- Mo3Al2C (space group P4132), Cu substituting for Mo, 1 in 12: DFT-LDA density of states within about 0.4 eV of the Fermi level 0.561 states/eV per atom
- Li₅CuO₄ (space group P1̄, no. 2): SevenNet-0 (machine-learned potential) formation energy -1.53 eV per atom